DFT results

Task: estimate the HISS result for S substituting for O in InGaZnO4 in P2/m, #10 (cation-ordered structure, O site coordinated by 3 In + 1 Zn (mean distance 2.12 Å), total magnetic moment 0 μB for q = +4 and 1 μB for q = +3) (remark: it has rearranged away from the named sites; one charge is never the lowest (negative U); an unsure charge correction; such values missed their lab check).
Answer: lattice relaxation energy in charge state +4, starting from the relaxed structure of charge state +3 3.25 eV, Huang-Rhys parameter for charge state +4, from the relaxed geometry of charge state +3 69, effective phonon energy ħΩ in charge state +4, along the +4/+3 configuration coordinate 46 meV and effective phonon energy ħΩ in charge state +3, along the +4/+3 configuration coordinate 22 meV

Task: estimate the DD-r2SCAN result for an oxygen–silicon divacancy (Vac_O–Vac_Si) in α-quartz SiO2 (overall spin moment 0 μB when the defect charge is +2, 1 μB when it is +1, metastable arrangement when it is +2) (remark: a lower electronic state was found; it has rearranged away from the named sites; one charge is never the lowest (negative U); an unsure charge correction; such values missed their lab check).
Answer: lattice relaxation energy in charge state +2, starting from the relaxed structure of charge state +1 4.28 eV and lattice relaxation energy in charge state +1, starting from the relaxed structure of charge state +2 4.06 eV

Task: estimate the HSE result for Re substituting for Hf in monoclinic HfO2 in P21/c, #14 (overall spin moment 2 μB when the defect charge is -1, 3 μB when it is -2) (remark: a lower electronic state was found; one charge is never the lowest (negative U); the spin is unsure; such values missed their lab check).
Answer: lattice relaxation energy in charge state -1, starting from the relaxed structure of charge state -2 2.38 eV

Task: estimate the HISS result for Nb on a lattice site in diamond cubic Si in Fd-3m, #227 (overall spin moment 1 μB when the defect charge is 0, 2 μB when it is -1) (remark: such values missed their lab check).
Answer: lattice relaxation energy in charge state 0, starting from the relaxed structure of charge state -1 0.03 eV, Huang-Rhys parameter for charge state 0, from the relaxed geometry of charge state -1 1.2, effective phonon energy ħΩ in charge state 0, along the 0/-1 configuration coordinate 28 meV, lattice relaxation energy in charge state -1, starting from the relaxed structure of charge state 0 0.03 eV, Huang-Rhys parameter for charge state -1, from the relaxed geometry of charge state 0 1.2 and effective phonon energy ħΩ in charge state -1, along the 0/-1 configuration coordinate 28 meV